First-principles data

monoclinic HfO2 in No. 14, lithium-on-hafnium substitution (Li_Hf), q = -3; PBEsol (remark: rough, as an atom is too loosely held to be harmonic); minimum principal value of the onsite force-constant tensor Φii of the lithium atom 1.7 eV/Å²; Li self-force constant in the principal direction of intermediate stiffness 2.5 eV/Å²; largest eigenvalue of the on-site force-constant matrix of Li 4.0 eV/Å²